{"formula": "ZnBeCu4Ge2Se6Te2", "sg": "Pm, no. 6", "case": "+0.8% isotropic strain within the (001) plane", "xc": "BEEF-vdW", "energy relative to the unstrained cell [meV/atom]": 0.927, "mean in-plane stress, positive in tension [GPa]": 0.811}
{"formula": "Al4GaIr5", "sg": "P4/mmm, no. 123", "xc": "hybrid DFT (HSE06)", "lowest optical phonon at the zone centre (negative if imaginary) [cm⁻¹]": 59.84}
{"formula": "YLuBi2", "sg": "P4/mmm", "xc": "PET-OMat-S (machine-learned potential)", "elastic constant C44 [GPa]": 16.57, "Poisson's ratio (Hill average)": 0.287, "longitudinal speed of sound in a polycrystal [km/s]": 3.112, "transverse speed of sound in a polycrystal [km/s]": 1.702, "elastic Debye temperature [K]": 179.5}
{"formula": "Hf3TiS8", "sg": "R-3m", "xc": "DFT-LDA", "mean electron effective mass [electron masses]": 0.52}
{"formula": "C10H12N4O5Te", "sg": "P1", "xc": "HISS", "calculated band gap [eV]": 4.16}
{"formula": "HfZrTaNbSn2", "sg": "C2", "xc": "mBEEF", "density of states within about 0.4 eV of the Fermi level [states/eV per atom]": 0.558}
{"formula": "Al2Te5", "sg": "Cmc2_1, no. 36", "case": "same cell size and shape as In2Te5", "xc": "hybrid DFT (HSE06)", "calculated band gap [eV]": 1.48}
{"formula": "Pt4Fe2MoCu", "sg": "P4/mmm, no. 123", "case": "-0.75% isotropic strain within the (001) plane", "xc": "hybrid DFT (HSE06)", "density of states within about 0.2 eV of the Fermi level [states/eV per atom]": 0.376, "spin polarisation near the Fermi level [%]": -17.90, "largest spin moment on one atom [μB]": 3.530, "energy relative to the unstrained cell [meV/atom]": 2.078, "mean in-plane stress, positive in tension [GPa]": -3.131}
{"formula": "AuNa2K3O2Te", "sg": "P-4m2, no. 115", "case": "+1% isotropic strain within the (001) plane", "xc": "DFT (PBEsol)", "mean electron effective mass [electron masses]": 1.10}
{"formula": "Ir3CoMn4", "sg": "I4/mmm, no. 139", "xc": "DFT (PBEsol)", "lowest optical phonon at the zone centre (negative if imaginary) [cm⁻¹]": 125.7}
{"formula": "NiCo3Lu2Si4", "sg": "I2_12_12_1, no. 24", "xc": "HISS", "calculated band gap [eV]": 0.00}
{"formula": "SnNi2Co", "sg": "P4/mmm, no. 123", "case": "same cell size and shape as RhNi2Sn", "xc": "TASK", "net magnetic moment [μB per atom]": 0.59}